Crystal & Space group & Method & Electrons per atom (filled shells, Ni 3d) & Band centre from the Fermi level (filled shells, Ni 3d) [eV] & Electrons per atom (filled shells, Pd 4d) & Band centre from the Fermi level (filled shells, Pd 4d) [eV] & Electrons per atom (filled shells, As 4s) & Band centre from the Fermi level (filled shells, As 4s) [eV] \\
\hline
Ni2Pd4As3 & Amm2 & r2SCAN & 8.9 & -2.26 & 9.2 & -3.45 & 1.6 & -12.38 \\